1. InTl₂ScCl₆ (R3), +1.5% uniaxial strain along [1-100]: GGA-PBEsol lowest optical phonon at the zone centre (negative if imaginary) 31.52 cm⁻¹, mean electronic relative permittivity 4.104, long-wavelength refractive index (mean over directions) 2.026
2. delta′-dititanium nitride, +1% biaxial strain in the (001) plane: PET-OMat-S (machine-learned potential) lowest optical phonon at the zone centre (negative if imaginary) 201.3 cm⁻¹